At the r²SCAN+rVV10 level, GaFe₅Ti₄(1 0 1) (space group P4/mmm) (11.4 Å film) (remark: doubtful: the run may have ended in a false, metastable or unconverged electronic or spin state) shows a density of states N(E) averaged over approximately EF ± 0.2 eV of 0.587 states/eV per atom and a spin polarization near the Fermi level of -22.07 %.
At the vdW-DF3-opt2 level, Co₂La₂Ge₂N (space group C2/m) shows a density of states N(E) averaged over approximately EF ± 0.2 eV of 0.875 states/eV per atom.
At the HSE06 hybrid DFT level, Ti₃CN₂(1 0 0) (space group P4/nmm) (6.0 Å film) shows a density of states N(E) averaged over approximately EF ± 0.2 eV of 0.345 states/eV per atom.
At the DFT-LDA level, NiZrSi(1 0 0) (space group Imm2) (3.9 Å film) shows a density of states N(E) averaged over approximately EF ± 0.2 eV of 1.134 states/eV per atom.